[WC] AlB4As5 (space group R3m) (remark: doubtful: it includes the strain energy of another functional's geometry): formation energy = 0.0 eV per atom
[BEEF-vdW] RbMgAsBr6 (space group P312): formation energy = -1.3 eV per atom
[rVV10] Sn2TiS3Se3 (space group P3m1): formation energy = -0.6 eV per atom
[N12] Ba2CaSe3 (space group No. 164): formation energy = -1.9 eV per atom
[r2SCAN] Be2SnZn2Se5 (space group No. 44): formation energy = -0.7 eV per atom
[r2SCAN] Cd4SSeTe2 (space group No. 111): formation energy = -0.7 eV per atom
[PET-OMat-S (machine-learned potential)] HfTa2CN2 (space group No. 71): formation energy = -1.1 eV per atom
[WC] RhNiCu2 (space group No. 225): formation energy = 0.2 eV per atom
[HSE06] Mg2SO (space group No. 65): formation energy = -2.0 eV per atom
[MACE-MPA-0 (machine-learned potential)] Cd3Mg3S5Te (space group P3m1): formation energy = -1.0 eV per atom
[HSE06] HfZrPt2Se4Te4 (space group No. 12) (remark: doubtful: it includes the strain energy of another functional's geometry): formation energy = -0.7 eV per atom
[AM05] TiTaW2Si2 (space group Fmm2) (remark: doubtful: it includes the strain energy of another functional's geometry): formation energy = -0.5 eV per atom
[AM05] In3AlP3Sb (space group R3m): formation energy = -0.2 eV per atom
[SevenNet-0 (machine-learned potential)] InTiF5 (space group No. 44): formation energy = -2.9 eV per atom
[HSE06] PbGe9 (space group No. 8): formation energy = 0.1 eV per atom
[rev-vdW-DF2] MnPt5 (space group No. 65) (remark: doubtful: it includes the strain energy of another functional's geometry): formation energy = -0.2 eV per atom